First-principles data

Al3InP4 in P-43m, +1% uniaxial strain along [001] by GGA-PBEsol -> E_strained − E_unstrained 0.496 meV atom⁻¹, σ_uniaxial (tensile > 0) 0.771 GPa
CdZnSnO4 (cadmium zinc tin oxide) in Imma, #74, -4.5% uniaxial strain along [100] by MACE-MPA-0 (machine-learned potential) -> E_strained − E_unstrained 9.298 meV atom⁻¹, σ_uniaxial (tensile > 0) -5.004 GPa
Ag3Cu3Sn2 in Pm, +1.6% biaxial strain in the (001) plane by PET-MAD-S 1.6 (machine-learned potential) -> E_strained − E_unstrained 1.383 meV atom⁻¹, ⟨σ∥⟩ (tension positive) 0.943 GPa
Cd8S4Se3Te in Pm, +1% uniaxial strain along [001] by MACE-MPA-0+D3(BJ) (machine-learned potential) -> E_strained − E_unstrained 0.411 meV atom⁻¹, σ_uniaxial (tensile > 0) 0.476 GPa
MnP-type nickel monosilicide, -1% biaxial strain in the (010) plane by MACE-MPA-0 (machine-learned potential) -> E_strained − E_unstrained 0.944 meV atom⁻¹, ⟨σ∥⟩ (tension positive) -1.210 GPa
ZnSnBr6 (zinc tin bromide), freestanding sheet, +1% biaxial strain in its plane by GGA-PBEsol -> E_strained − E_unstrained 0.716 meV atom⁻¹, average in-plane stress (tensile positive) 0.298 N/m
cubic boron arsenide in F-43m, #216, +0.5% biaxial strain in the (001) plane by GFN1-xTB (tight binding) -> E_strained − E_unstrained 0.656 meV atom⁻¹, ⟨σ∥⟩ (tension positive) 1.577 GPa
MnFe2Ni3 intermetallic in P4/mmm, #123, -0.8% biaxial strain in the (001) plane by PET-OMat-S (machine-learned potential) -> E_strained − E_unstrained 0.715 meV atom⁻¹, ⟨σ∥⟩ (tension positive) -1.303 GPa
Sc2TiBiO6 (scandium titanium bismuth oxide) in R3, #146, +2.4% biaxial strain in the (11-20) plane, other dimensions held by MACE-MPA-0 (machine-learned potential) -> E_strained − E_unstrained 12.87 meV atom⁻¹, ⟨σ∥⟩ (tension positive) 6.417 GPa
wurtzite indium antimonide in P6_3mc, #186, +2.4% uniaxial strain along [11-20] by PET-OMat-S (machine-learned potential) -> E_strained − E_unstrained 3.084 meV atom⁻¹, σ_uniaxial (tensile > 0) 1.136 GPa
Fe4Co3Ni intermetallic in Cmmm, #65, +4.5% shear strain between [100] and [010] by EAM (force field) -> E_strained − E_unstrained 8.853 meV atom⁻¹, shearing stress 5.526 GPa
FeCo2Ga intermetallic in Cmmm, #65, +1% biaxial strain in the (001) plane by SevenNet-0 (machine-learned potential) -> E_strained − E_unstrained 0.569 meV atom⁻¹, ⟨σ∥⟩ (tension positive) 0.784 GPa
Sn2SSe, sheet, +0.8% uniaxial strain in its plane, at right angles to a shortest lattice vector by GGA-PBE -> E_strained − E_unstrained 0.007 meV atom⁻¹, uniaxial membrane stress (negative in compression) 0.153 N/m
CdZn5S6 in Cm, +2.4% biaxial strain in the (100) plane by GGA-PBE -> E_strained − E_unstrained 8.152 meV atom⁻¹, ⟨σ∥⟩ (tension positive) 2.667 GPa
FeSi-type ruthenium monosilicide in P2_13, #198, +1.2% biaxial strain in the (001) plane by SevenNet-0 (machine-learned potential) -> E_strained − E_unstrained 1.769 meV atom⁻¹, ⟨σ∥⟩ (tension positive) 1.879 GPa
CaZn2P2 (calcium zinc phosphide) in P-3m1, #164, +3% biaxial strain in the (10-10) plane by MACE-MPA-0+D3(BJ) (machine-learned potential) -> E_strained − E_unstrained 14.70 meV atom⁻¹, ⟨σ∥⟩ (tension positive) 3.987 GPa
GeC5Si2 in Cm, #8, -2% uniaxial strain along [100] by r2SCAN meta-GGA -> E_strained − E_unstrained 7.468 meV atom⁻¹, σ_uniaxial (tensile > 0) -12.65 GPa
Sn3SiC4 in P-43m, +0.75% biaxial strain in the (001) plane by PET-OMAD-S (machine-learned potential) -> E_strained − E_unstrained 1.186 meV atom⁻¹, ⟨σ∥⟩ (tension positive) 1.730 GPa
calcium nitride bromide in R-3m, #166, +2.25% biaxial strain in the (0001) plane, other dimensions held by SevenNet-0 (machine-learned potential) -> E_strained − E_unstrained 8.846 meV atom⁻¹, ⟨σ∥⟩ (tension positive) 2.846 GPa
CoNiO2 in P2/m, +1.6% biaxial strain in the (100) plane by rigid-ion Morse (force field) (remark: doubtful) -> E_strained − E_unstrained 5.142 meV atom⁻¹, ⟨σ∥⟩ (tension positive) 5.380 GPa
LiMg intermetallic in P-6m2, #187, +1.5% biaxial strain in the (10-10) plane by CHGNet 0.3.0 (machine-learned potential) -> E_strained − E_unstrained 0.961 meV atom⁻¹, ⟨σ∥⟩ (tension positive) 0.504 GPa
K5CuSb2 in R-3m, +1.2% biaxial strain in the (0001) plane by GGA-PBEsol -> E_strained − E_unstrained 1.378 meV atom⁻¹, ⟨σ∥⟩ (tension positive) 0.513 GPa
GeSi2O6 in C222, #21, +1% biaxial strain in the (010) plane by rigid-ion Morse (force field) -> E_strained − E_unstrained 1.676 meV atom⁻¹, ⟨σ∥⟩ (tension positive) 1.808 GPa
ordered ZnS0.5Se0.5 in P-4m2, #115, +1% biaxial strain in the (001) plane by GGA-PBE -> E_strained − E_unstrained 0.922 meV atom⁻¹, ⟨σ∥⟩ (tension positive) 0.793 GPa
TaNb2C3 (tantalum niobium carbide) in P-3m1, #164, +1.6% biaxial strain in the (0001) plane, other dimensions held by MACE-MPA-0 (machine-learned potential) -> E_strained − E_unstrained 13.68 meV atom⁻¹, ⟨σ∥⟩ (tension positive) 11.57 GPa
4H-silver in P6_3/mmc, #194, +3% shear strain between [0001] and [11-20] by EAM (force field) -> E_strained − E_unstrained 1.121 meV atom⁻¹, shearing stress 0.693 GPa
Fe2CoPd2Ni3 intermetallic in C2/m, #12, -0.8% biaxial strain in the (010) plane by SevenNet-0 (machine-learned potential) -> E_strained − E_unstrained 1.558 meV atom⁻¹, ⟨σ∥⟩ (tension positive) -2.573 GPa
L21 GaMnCo2, +1.5% uniaxial strain along [110], other dimensions held by MACE-MPA-0 (machine-learned potential) -> E_strained − E_unstrained 2.674 meV atom⁻¹, σ_uniaxial (tensile > 0) 4.743 GPa
AlIn2P2Sb in Imm2, #44, +1.5% biaxial strain in the (100) plane, other dimensions held by GGA-PBEsol -> E_strained − E_unstrained 5.325 meV atom⁻¹, ⟨σ∥⟩ (tension positive) 2.085 GPa
niobium iron antimonide in F-43m, #216, +3% uniaxial strain along [001] by PET-OMat-S (machine-learned potential) -> E_strained − E_unstrained 12.74 meV atom⁻¹, σ_uniaxial (tensile > 0) 7.670 GPa
Cd2ZnTe3 (cadmium zinc telluride) in Imm2, #44, -0.75% uniaxial strain along [001] by MACE-MPA-0 (machine-learned potential) -> E_strained − E_unstrained 0.137 meV atom⁻¹, σ_uniaxial (tensile > 0) -0.169 GPa
GeSiN2O in Cc, #9, +2% uniaxial strain along [010], other dimensions held by GGA-PBEsol -> E_strained − E_unstrained 2.637 meV atom⁻¹, σ_uniaxial (tensile > 0) 3.693 GPa